crystal & space group & system & theory & acoustic-mode share of the resistance to electron transport, to the nearest 5 percent [%] & DOS effective mass m*$_d$ of electrons with HSE06 band energies [m_e] \\
\hline
beta-gallium(II) selenide & P6$_3$/mmc & carriers: electrons & PBEsol, with HSE06's band energies & 10 & 0.19 \\